Q: What does HISS give for triclinic ordered AlTe₀.₅Se₀.₅At (P1̄) (remark: doubtful: it includes the strain energy of another functional's geometry)?
A: The mixing enthalpy with respect to C2/m AlSeAt and C2/m AlTeAt is 1.013 meV atom⁻¹.